DFT results

[PBEsol on r2SCAN+rVV10 geometries] TiO₂:In,Mo (rutile, 2 In_Ti + 1 Mo_Ti in 8 f.u.), Imm2 symmetry, lowest in energy of the configurations tested, relaxed at zero stress, axes as in ideal rutile (a ≤ b) (remark: not checked against measurements): mean In Born charge Z* parallel to a = 4.08 e, average Born dynamical charge of In along b = 4.08 e, average Born effective charge of In along the c axis = 4.00 e, mean O Born charge Z* parallel to a = -2.55 e, average Born dynamical charge of O along b = -2.55 e, average Born effective charge of O along the c axis = -2.91 e